BaCa2MgSe4 (barium calcium magnesium selenide) (Cmcm, no. 63), As incorporated on the Se sublattice (AsSe) (next to 4 Ca), 1/16 substitution by HSE06 -> calculated widest gap near the Fermi level 1.341 eV, calculated gap between filled and empty levels 1.341 eV, net spin moment of the cell 1 μB, largest spin moment on one atom 0.547 μB
Zn8S5SeTe2 (P3m1, no. 156), neutral S antisite on the Te site (STe) (site 1 of 2), cell size N_atoms = 64 by OFR2 -> calculated widest gap near the Fermi level 0.334 eV, calculated gap between filled and empty levels 0.334 eV
SrTa4O11 (strontium tantalum oxide) (P6322, no. 182) by HSE06 -> calculated widest gap near the Fermi level 5.113 eV, calculated gap between filled and empty levels 5.113 eV
Li5HF4 (R-3m, no. 166) by HSE06 -> calculated widest gap near the Fermi level 6.495 eV, calculated gap between filled and empty levels 6.495 eV
Sr2OsO6 (strontium osmium oxide) (P-3, no. 147), Na incorporated on the Sr sublattice (NaSr), 1/6 substitution by PBEsol0 (remark: doubtful) -> calculated widest gap near the Fermi level 0.575 eV
HZn2PO5 (P-1) by LDA -> calculated widest gap near the Fermi level 3.278 eV, calculated gap between filled and empty levels 3.278 eV
SrAlSiN3 (P21), C substituting for N (next to 1 Al and 2 Si), 1 in 24 by HSE06 -> calculated widest gap near the Fermi level 2.729 eV, calculated gap between filled and empty levels 1.753 eV, net spin moment of the cell 1 μB, largest spin moment on one atom 0.338 μB
MgCdZn2O4 (magnesium cadmium zinc oxide) (P-42m, no. 111), Al incorporated on the Mg sublattice (AlMg), 1/4 substitution by r²SCAN+D3(BJ)-ATM+SOC -> calculated widest gap near the Fermi level 1.265 eV, calculated gap between filled and empty levels 0.000 eV